crystal; space group; method; lowest optical phonon at the zone centre (negative if imaginary) [cm⁻¹]
AsTe3; P4/mmm; PET-MAD-S 1.6 (machine-learned potential); -51.08
ScRhSe; F-43m; optB88-vdW; 158.5